- Pb6ZrO8 (space group P21/c), gap: HSE06, wavelength: 248, period: 100, width: 30, height: 150: Meep, on r2SCAN with the gap of HSE06 TM transmittance of the wire-grid polarizer at 248 nm 41 %
- ZnCd2Mg4Li14Si7Te28 (space group No. 82), gap: HSE06, wavelength: 248, period: 100, width: 30, height: 150: Meep, on r2SCAN with the gap of HSE06 TM transmittance of the wire-grid polarizer at 248 nm 41 %
- Bi2O2Se (space group I4/mmm), gap: HSE06, wavelength: 248, period: 100, width: 30, height: 150: an index that was given by hand (remark: with an index that was given by hand) TM transmittance of the wire-grid polarizer at 248 nm 41 %, thin-film refractive index (n) at λ = 248 nm 2.78, film k at 248 nm 1.59